Calculated properties

hexagonal MnNb2Si3 in P63/mmc
functional: r²SCAN
NN Mn–Si separation: 2.38 angstrom
Nb–Nb nearest-neighbor distance: 2.75 angstrom

hexagonal AlAu3La in P63/mmc
functional: r²SCAN
real relative permittivity (n² − k²) at 633 nm: -7.7
imaginary permittivity ε″ at 633 nm: 17